compound	case	method	remark	result
the aqueous cleavage of the Si-O bond of Si(OSiH3)2F-OSiH3 (a cluster model of SiO2) by water (helped by NH3)	3 further explicit waters, etchant at 1 mol/L, an alternative to the lowest path found, associative path	LC-ωPBE-D3(BJ)/SMD//B3LYP-D4	this method missed its lab check	Gibbs energy barrier at 25 °C (largest rise from the reactants or any minimum reached first) 59.7 kJ/mol
SiF-NH + F⁻ reaction (aq, Si–N cleavage, corner site of the Si4(NH)6 cage model of silicon nitride, other corners bearing H)	associative pathway, 3 additional explicit waters, etchant concentration 1 mol/L	ωB97M-V/C-PCM//B3LYP-D4	this method missed its lab check; ωB97M-V's Si-N barriers are far below those from measured etch rates	Gibbs energy barrier at 25 °C (largest rise from the reactants or any minimum reached first) 61.8 kJ/mol; log10 of the Eyring rate per bond in s⁻¹ (25 °C, 1 mol/L of etchant) 2.0
aqueous cleavage of the Ge-Ge bond of GeH3-GeH3 (a cluster model of germanium) by water	competing direct path, no adduct formed, not the lowest path found, 3 extra explicit waters, pure water	ωB97M-V/SMD//B3LYP-D4	this method missed its lab check; ωB97M-V's barriers for Ge and SiGe are far above those from measured etch rates	Gibbs energy barrier at 25 °C (largest rise from the reactants or any minimum reached first) 168.6 kJ/mol
Si–O bond-breaking reaction of SiF3-OSi(OH)3 (SiO2 cluster model) in water with NH2OH as the O-nucleophile	microsolvated by 3 extra waters, 1 mol/L etchant, associative route, not the most favorable path found	ωB97M-V/C-PCM//B3LYP-D4	this method missed its lab check	Gibbs energy barrier at 25 °C (largest rise from the reactants or any minimum reached first) 66.8 kJ/mol